DFT results

DFT (PBEsol) gives Ru3Ir (Imm2) (-0.8% biaxial strain in the (100) plane) a unit cell dimension a of 2.713 Å, a unit-cell parameter b of 8.471 Å, a c-axis length of 4.641 Å, a ρ of 15.43 g/cc, an avg. NN distance rNN of 2.624 Å and a shortest Ru nearest-neighbour distance of 2.623 Å.

DFT (PBEsol) predicts that rock-salt VC (Fm-3m) (at 3 GPa) has a unit cell dimension a of 4.117 Å, a ρ of 5.994 g/cc, an avg. NN distance rNN of 2.058 Å, a shortest C nearest-neighbour distance of 2.058 Å, a longest C bond length in the first coordination shell of 2.058 Å and a relative change in volume ΔV/V0 of -0.906 %. Experimentally, VC (Fm-3m) at ambient pressure has a density of 5.8 g/cm³. Experimentally, VC (NaCl type, Fm-3m) at ambient pressure has a = 4.18 Å.

DFT (PBE) gives NiCr2Se4 (Fd-3m) (remark: doubtful) a unit cell dimension a of 10.30 Å, a ρ of 5.817 g/cc, an avg. NN distance rNN of 2.384 Å, a shortest Ni nearest-neighbour distance of 2.331 Å and a longest Ni bond length in the first coordination shell of 2.331 Å.

DFT (PBEsol) predicts that ZrSi (Cmmm, orthorhombic) has a unit cell dimension a of 3.887 Å, a unit-cell parameter b of 4.669 Å, a c-axis length of 3.848 Å, a ρ of 5.673 g/cc and an avg. NN distance rNN of 2.735 Å. Experiment gives ZrSi (phase not stated) a density of 5.65 g/cm³ (X-ray density).

r2SCAN meta-GGA predicts that YScIn2N4 (R-3m) has a unit cell dimension a of 3.339 Å, a c-axis length of 31.78 Å, a ρ of 6.810 g/cc, an avg. NN distance rNN of 2.327 Å, a shortest In nearest-neighbour distance of 2.348 Å and a longest In bond length in the first coordination shell of 2.353 Å.

DFT (PBEsol) gives Ag5Ti2F13 (C2/m, monoclinic) (+0.5% (001) biaxial strain) a unit cell dimension a of 11.29 Å, a unit-cell parameter b of 5.762 Å, a c-axis length of 8.314 Å, a ρ of 5.441 g/cc, an avg. NN distance rNN of 2.057 Å and a shortest Ag nearest-neighbour distance of 2.341 Å.

PBE+U gives KNiAlF6 (Imma, orthorhombic) a unit cell dimension a of 7.097 Å, a unit-cell parameter b of 7.131 Å and a c-axis length of 10.05 Å.

DFT (PBEsol) gives TiSiC2 (R3m, rhombohedral) (-2% (0001) biaxial strain) a unit cell dimension a of 3.106 Å, a c-axis length of 16.16 Å, a ρ of 3.688 g/cc, an avg. NN distance rNN of 1.912 Å, a shortest Ti nearest-neighbour distance of 1.974 Å and a longest Ti bond length in the first coordination shell of 2.074 Å.